Calculated properties

We ran MACE-MPA-0+D3(BJ) (machine-learned potential) on ordered Na0.5Li0.5NO3 in R-3, No. 148 and found that its transverse wave speed c_T in a polycrystalline solid is 2.999 km/s and its Θ_D (elastic) is 444.5 K.

When ordered BaTe0.5S2.5 in Cmm2, No. 35 is calculated with GGA-PBEsol, the transverse wave speed c_T in a polycrystalline solid is 2.456 km/s and the Θ_D (elastic) is 277.8 K.

When InGaAl2O6 in R3 is calculated with GGA-PBEsol, the transverse wave speed c_T in a polycrystalline solid is 4.230 km/s and the Θ_D (elastic) is 656.6 K.

When MgAs2O6 in C2/m is calculated with GGA-PBEsol, the transverse wave speed c_T in a polycrystalline solid is 3.022 km/s and the Θ_D (elastic) is 429.6 K.

We ran WC on Hf2CN in P4/mmm and found that its transverse wave speed c_T in a polycrystalline solid is 3.883 km/s and its Θ_D (elastic) is 559.6 K.

When NaLi5CdCl8 in Immm, No. 71 is calculated with GGA-PBE, the transverse wave speed c_T in a polycrystalline solid is 2.375 km/s and the Θ_D (elastic) is 290.2 K.

When Ti3Ta2NbC6 in P2/m, No. 10 is calculated with PET-OMAD-S (machine-learned potential), the transverse wave speed c_T in a polycrystalline solid is 4.262 km/s and the Θ_D (elastic) is 644.1 K.

When PdPt2Ni12 in C2/m is calculated with MACE-MPA-0 (machine-learned potential), the transverse wave speed c_T in a polycrystalline solid is 2.855 km/s and the Θ_D (elastic) is 414.2 K.

When ordered AuMg0.5Zn0.5Pt4 in Cm, No. 8 is calculated with PET-OMAD-S (machine-learned potential), the transverse wave speed c_T in a polycrystalline solid is 1.708 km/s and the Θ_D (elastic) is 231.5 K.

We ran PET-MAD-S 1.6 (machine-learned potential) on HfZr3NbC3N2 in Imm2, No. 44 and found that its transverse wave speed c_T in a polycrystalline solid is 4.374 km/s and its Θ_D (elastic) is 624.7 K.

We ran PET-OMat-S (machine-learned potential) on Cd2AlCr3S8 in R-3m, No. 166 and found that its transverse wave speed c_T in a polycrystalline solid is 2.594 km/s and its Θ_D (elastic) is 321.6 K.

We ran GGA-PBEsol on ordered In0.2Ga0.6Al0.2P in R3m, No. 160 and found that its transverse wave speed c_T in a polycrystalline solid is 3.387 km/s and its Θ_D (elastic) is 405.2 K.

When Hf2ZrSi3O12 in P1, No. 1 is calculated with SevenNet-0 (machine-learned potential), the transverse wave speed c_T in a polycrystalline solid is 2.454 km/s and the Θ_D (elastic) is 321.2 K.

When Fe3Co2Pt in P4/mmm, No. 123 is calculated with GGA-PBE, the transverse wave speed c_T in a polycrystalline solid is 2.767 km/s and the Θ_D (elastic) is 399.2 K.

We ran MACE-MPA-0 (machine-learned potential) on Cd3InGaSnO8 in Cm and found that its transverse wave speed c_T in a polycrystalline solid is 2.287 km/s and its Θ_D (elastic) is 318.1 K.

We ran r²SCAN on SrCa2AsBr3 in P4/mmm, No. 123 and found that its transverse wave speed c_T in a polycrystalline solid is 2.549 km/s and its Θ_D (elastic) is 265.7 K.